Computed values

* cubic IrMgNiSc (F-43m, cubic): PET-OMat-S (machine-learned potential) shear modulus (Hill average) 47.85 GPa, Young's modulus (Hill average) 127.4 GPa, elastic constant C11 159.2 GPa, elastic constant C12 108.9 GPa, elastic constant C44 73.54 GPa, Poisson's ratio (Hill average) 0.331